DFT results

SrMnSb2 (P4/nmm) by r2SCAN => net magnetic moment μ 0.0 μB/atom
CaZn₇O₈ (P3m1) by r2SCAN => bulk modulus K 136 GPa
Ba3In2O6 (I4/mmm), temperature: 300 by HSE06 => largest principal value of the lattice thermal conductivity tensor at 300 K (HSE06, phonon BTE) 2.12 W/(m·K), average isotopically pure lattice thermal conductivity at 300 K (BTE, HSE06) 1.91 W/(m·K), fraction of the scattering of heat-carrying phonons arising from four-phonon (4ph) processes in an HSE06 Boltzmann transport calculation at 300 K 23.6 %, mean free path above which phonons carry half of the heat at 300 K (Boltzmann transport, HSE06) 4.8 nm, 300 K lattice thermal conductivity (LTC) along a from the Peierls–Boltzmann equation using HSE06 2.12 W/(m·K), BTE-calculated LTC along the b axis at 300 K using HSE06 2.12 W/(m·K)
Ca₅Bi₃O (Cmcm) by HSE06 => average volume per atom 28 A^3/atom